Computed values

| Crystal | System | Theory | Remark | Contact hyperfine parameter for O-17 [MHz] | Principal value of A(¹⁷O) with the smallest magnitude [MHz] | Intermediate-magnitude principal value of the ¹⁷O hyperfine tensor [MHz] | Principal ¹⁷O hyperfine coupling constant of largest magnitude [MHz] |
|---|---|---|---|---|---|---|---|
| a-InGaZnO4 obtained at a quenching rate of 3 K ps⁻¹ | O atom (neighbours Ga at 1.87 Å (which has 4 O), Zn at 2.13 Å (4 O), In at 2.27 Å (5 O), In at 2.53 Å (4 O); 1.94 Å from the defect) at an O vacancy (charge +1; the missing O was bonded to 2 In and 1 Zn; nearest metals In at 2.0 Å, In at 2.1 Å, Zn at 2.1 Å, Ga at 2.9 Å and Zn at 3.4 Å) | HSE06 on r2SCAN geometries | not checked against measurements; a learned potential made the glass; this form is never the stable one in HSE06 | -77.5 | -71.1 | -71.7 | -89.8 |